First-principles data

Q: What does r2SCAN on HSE06 geometries give for an antimony atom occupying a nitrogen lattice site in wurtzite AlN (P63mc, No. 186) (charge +3, spin 3/2, about C3v symmetry, nucleus: Al with 4 N at 1.87 to 1.98 Å, 1 Sb at 2.54 Å and 3 Al at 2.55 Å, 2.54 Å from the atom with the most spin) (remark: the ground state is unsure)?
A: The e²qQ/h of ²⁷Al is 7.84 MHz and the ∫(ρ↑ − ρ↓) dV over the atom's Voronoi cell is 0.036 electrons.

Task: estimate the DFT-HSE06 result for the complex formed by a zinc atom occupying an aluminum lattice site and a carbon atom occupying an aluminum lattice site in sapphire (Al2O3) (charge -1, spin 1/2, about C1 symmetry, nucleus: Al with 6 O at 1.76 to 2.22 Å, 3.21 Å from the atom with the most spin).
Answer: e²qQ/h of ²⁷Al 9.63 MHz, EFG asymmetry parameter η 0.23, ∫(ρ↑ − ρ↓) dV over the atom's Voronoi cell 0.007 electrons, local s-channel spin population (PAW-sphere projection) 0.001 electrons, site-projected net spin of p character (PAW sphere) 0.002 electrons and d-orbital spin population in the atom's PAW sphere 0.001 electrons

Task: estimate the DD-PBE0 on HSE06 geometries result for Al on Zr's site next to Ga on Hf's site in HfZrO4 (Pc) (polar orthorhombic phase, Hf and Zr in alternate (001) planes, charge -1, spin 1/2, about C1 symmetry, nucleus: Al with 6 O at 1.92 to 2.00 Å, part of the defect, 1.95 Å from the atom with the most spin) (remark: this charge is never the stable one).
Answer: e²qQ/h of ²⁷Al 2.85 MHz and ∫(ρ↑ − ρ↓) dV over the atom's Voronoi cell -0.007 electrons

Task: estimate the DFT-HSE06 result for the complex formed by a boron atom occupying a silicon lattice site and an aluminum atom occupying a silicon lattice site in Si2N2O (Cmc21, No. 36) (charge +1, spin 3/2, about C1 symmetry, nucleus: Al with 1 O at 1.67 Å and 3 N at 1.79 to 1.90 Å, part of the defect, 1.89 Å from the atom with the most spin).
Answer: e²qQ/h of ²⁷Al -10.4 MHz, EFG asymmetry parameter η 0.67, ∫(ρ↑ − ρ↓) dV over the atom's Voronoi cell -0.003 electrons, local s-channel spin population (PAW-sphere projection) -0.006 electrons, site-projected net spin of p character (PAW sphere) -0.011 electrons and d-orbital spin population in the atom's PAW sphere 0.004 electrons

Task: estimate the PBEsol on HSE06 geometries result for the complex formed by a calcium atom occupying a gallium lattice site and an aluminum atom occupying a gallium lattice site in wurtzite GaN (P63mc, No. 186) (charge 0, spin 1/2, about C1 symmetry, nucleus: Al with 4 N at 1.84 to 1.91 Å, part of the defect, 5.34 Å from the atom with the most spin).
Answer: e²qQ/h of ²⁷Al -3.77 MHz and ∫(ρ↑ − ρ↓) dV over the atom's Voronoi cell 0.000 electrons